gaseous AlCl3(PH3), name: trichloro(phosphine)aluminium by ωB97M-V//ωB97X-D3(BJ) -> hydrogen 1s content of the orbital containing the added electron in the relaxed negative ion 33 %, phosphorus 3p content of the orbital containing the added electron in the relaxed negative ion 22 %, aluminum 3s content of the orbital containing the added electron in the relaxed negative ion 12 %, chlorine 3p content of the orbital containing the added electron in the relaxed negative ion 10 %, aluminum 3p content of the orbital containing the added electron in the relaxed negative ion 6 %, phosphorus 3s content of the orbital containing the added electron in the relaxed negative ion 5 %
gaseous HfCl(NH3), name: amminechlorohafnium by ωB97M-V//ωB97X-D3(BJ) (remark: a ground state's spin is unsure; more diffuse functions might bind the anion more) -> hydrogen 1s content of the orbital containing the added electron in the relaxed negative ion 13 %, nitrogen 2s content of the orbital containing the added electron in the relaxed negative ion 6 %, hafnium 5d content of the orbital containing the added electron in the relaxed negative ion 6 %, share of the attached electron's orbital in the relaxed anion not accounted for by the isolated atoms' occupied shells 74 %, √⟨r²⟩ of the excess-electron orbital at the anion's equilibrium structure 3.8 Å
gaseous Hf(OMe)4(PH3), name: tetramethoxo(phosphine)hafnium by ωB97M-V//ωB97X-D3(BJ) (remark: the ion is at best metastable) -> hydrogen 1s content of the orbital containing the added electron in the relaxed negative ion 26 %, hafnium 5d content of the orbital containing the added electron in the relaxed negative ion 24 %, phosphorus 3p content of the orbital containing the added electron in the relaxed negative ion 20 %, hafnium 6s content of the orbital containing the added electron in the relaxed negative ion 6 %, share of the attached electron's orbital in the relaxed anion not accounted for by the isolated atoms' occupied shells 17 %, √⟨r²⟩ of the excess-electron orbital at the anion's equilibrium structure 2.5 Å